Computed values

## cubic diamond (carbon), Mg_C-O_C pair, q = -2
r2SCAN results
remark: such values missed their lab check
initial-state C 1s binding-energy shift from the perfect crystal (mean over 2 atoms 1.8 Å from the defect's centre): 0.35 eV
initial-state C 1s binding-energy shift from the perfect crystal (one atom 2.0 Å from the defect's centre): -4.71 eV
initial-state C 1s binding-energy shift from the perfect crystal (one atom 2.2 Å from the defect's centre): -4.52 eV
initial-state C 1s binding-energy shift from the perfect crystal (mean over 2 atoms 2.5 Å from the defect's centre, the lower in value of 2 sorts there): -4.83 eV
initial-state C 1s binding-energy shift from the perfect crystal (mean over 2 atoms 2.5 Å from the defect's centre, the higher in value of 2 sorts there): -1.31 eV
initial-state C 1s binding-energy shift from the perfect crystal (mean over 2 atoms 2.7 Å from the defect's centre): -1.92 eV

## 4H-SiC [P63mc], C on Si's site next to interstitial H, 4H polytype, charge -1, on the Si site with 4 C at 1.88 to 1.89 Å
r2SCAN results
remark: such values missed their lab check
initial-state C 1s binding-energy shift from the perfect crystal (one atom 0.6 Å from the defect's centre): 1.14 eV
initial-state C 1s binding-energy shift from the perfect crystal (mean over 3 atoms 1.8 Å from the defect's centre): 0.24 eV
initial-state C 1s binding-energy shift from the perfect crystal (one atom 2.1 Å from the defect's centre): -1.99 eV
initial-state C 1s binding-energy shift from the perfect crystal (one atom 3.1 Å from the defect's centre): -0.46 eV
initial-state C 1s binding-energy shift from the perfect crystal (mean over 2 atoms 4.7 Å from the defect's centre): -0.59 eV